First-principles data

Calculations on ZrS<sub>3</sub> (Cmcm, #63) with r2SCAN + SOC (remark: The undoped crystal's own electrons and holes change the coefficient by 10 μV/K or more up to 10¹⁸ per cm³ at 900 K, and the second set's often at heavier doping and lower temperature too. Those values hang on the gap, and on giving electrons and holes the same relaxation time. r2SCAN usually makes a gap too narrow. HSE06 gives these bands a gap of 1.82 eV) yield a undoped Seebeck coefficient with scattering by density of states (600 K) of -944 μV/K.
Calculations on Bi<sub>2</sub>Ba<sub>3</sub>O<sub>6</sub> (I4/mmm, #139) with r2SCAN + SOC (remark: The undoped crystal's own electrons and holes change the coefficient by 10 μV/K or more up to 10¹⁸ per cm³ at 600 K and up to 10¹⁹ at 900 K, and the second set's often at heavier doping and lower temperature too. Those values hang on the gap, and on giving electrons and holes the same relaxation time. r2SCAN usually makes a gap too narrow. HSE06 gives these bands a gap of 1.00 eV) yield a undoped Seebeck coefficient with scattering by density of states (300 K) of 1067 μV/K.